| Formula | System | Theory | Remark | C_Q(⁷¹Ga) [MHz] | Quadrupolar asymmetry parameter ηQ |
|---|---|---|---|---|---|
| amorphous form of InGaZnO4 | Ga atom (bonded to 4 O; to 5 O without the defect; 2.06 Å from the defect) at an O vacancy (charge +2; the missing O was bonded to 1 In, 1 Ga and 2 Zn; nearest metals Zn at 1.9 Å, Ga at 2.1 Å, Zn at 2.5 Å, In at 3.0 Å and Ga at 3.1 Å) | r2SCAN | such values missed their lab check; a learned potential made the glass | 32.1 | 0.61 |